{"compound": "amorphous InGaZnO4 of low density (5.53 g/cm³)", "system": "O atom (neighbours Ga at 1.81 Å (which has 4 O), Zn at 1.97 Å (4 O), In at 2.15 Å (5 O); 2.81 Å from the defect) at an O vacancy (charge +1; the missing O was bonded to 2 In and 1 Ga; nearest metals Ga at 1.3 Å, In at 1.9 Å, In at 2.7 Å, Ga at 3.3 Å and Zn at 3.6 Å)", "method": "LAK on r²SCAN geometries", "remark": "a learned potential made the glass; this form is never the stable one in HSE06", "s-projected atomic spin population (PAW sphere) [electrons]": 0.003, "p-projected spin density integrated over the atomic PAW sphere [electrons]": 0.052}